Simulation summary

* GaN (P63mc), P on N's site at the threading mixed (a+c) dislocation, Burgers vector 1/3⟨11-23⟩, line along [0001], glide plane (1-100), lowest core structure found, one defect per 10.4 Å of line: r²SCAN (remark: this method missed its lab check in Si; the core shifts or is rebuilt, so it depends on the defects' spacing; may not be converged with the cell's size; the clean core glided as it trapped holes) binding energy to the dislocation (positive if they attract, Fermi level 0.5 eV above the valence band) 3.77 eV, binding energy to the dislocation (positive if they attract, Fermi level 1.99 eV above the valence band) 3.04 eV